Mg2CdBi2 in No. 156
functional: DFT (PBEsol)
volume: 27.7 Å³/atom

Na6Ru3O10 in No. 5
functional: DFT (r2SCAN)
volume: 12.1 Å³/atom